First-principles data

Zr4Ti4CuAg3 (Cm) by vdW-DF-C09 (remark: doubtful: it includes the strain energy of another functional's geometry) => enthalpy of mixing ΔH_mix from the I4mm end members ZrTiAg and ZrTiCu 14.75 meV per atom